Computed values

Compound & System & Theory & Remark & ΔH(298 K) relative to separated reactants [kJ/mol] \\
\hline
the reactant complex of the gas-phase protolysis NbCl5 + CH3SH → Nb(CH3S)Cl4 + HCl & singlet & PBE0-D3(BJ)//ωB97X-D3(BJ) & not checked against measurements & -69.5 \\
the reactant complex of the gas-phase protolysis Ga(CH3O)(CH3)2 + CH3OH → Ga(CH3O)2(CH3) + CH4 & singlet & PBE0-D3(BJ)//ωB97X-D3(BJ) & not checked against measurements & -57.7 \\
the reactant complex of the gas-phase abstraction Ni(tmeda)Cl2 + O → Ni(CH3N(CH3)CH2CHN(CH3)CH3)Cl2 + OH & triplet; tmeda: tetramethylethylenediamine & r2SCAN-D4//ωB97X-D3(BJ) & not checked against measurements & -161.7 \\
reactant complex of the gas-phase reaction MoH2Cp2 + Si(NH2)(OSiH3)3 → MoH(NH2)Cp2 + SiH(OSiH3)3 & singlet; second reactant: a molecular model of an amino group on oxide; surface modeled: silicon oxynitride & PW6B95-D3(BJ)//ωB97X-D3(BJ) & not checked against measurements & -46.3 \\
the reactant complex of the gas-phase protolysis Sc(MeCp)3 + N2H4 → Sc(NH2NH)(MeCp)2 + MeCpH & singlet; MeCpH: 1-methylcyclopentadiene & ωB97M-V//ωB97X-D3(BJ) & not checked against measurements & -60.4 \\
post-reactive complex in the gas-phase reaction of MoH₃Cl₂ with H₂ to give MoH₄Cl and HCl & spin-1/2 state & r2SCAN-D4//ωB97X-D3(BJ) & not checked against measurements & 116.9 \\
the reactant complex of the gas-phase ligand exchange SiHI2CH3 + Al(CH3)3 → SiI2(CH3)2 + AlH(CH3)2 & singlet & r2SCAN-D4//ωB97X-D3(BJ) & not checked against measurements & -25.7 \\
reactant complex of the gas-phase ligand exchange YCp3 + AlCl3 → YCp2Cl + AlCpCl2 & spin-zero state & r2SCAN-D4//ωB97X-D3(BJ) & not checked against measurements & -91.1 \\